Simulation summary

Crystal, Symmetry, Theory, Remark, Highest-frequency Γ mode without LO–TO splitting [cm⁻¹]
ordered Ga0.5Al0.5As0.5Sb0.5, Pmm2, DFT-PBEsol, without LO-TO splitting, 343
ordered SnW0.5Mo0.5S4, P3m1, rVV10, without LO-TO splitting, 400
Li2IrSb, F-43m, SevenNet-0 (machine-learned potential), without LO-TO splitting, 344
Hf6N2O, P-31m, SevenNet-0 (machine-learned potential), without LO-TO splitting, 415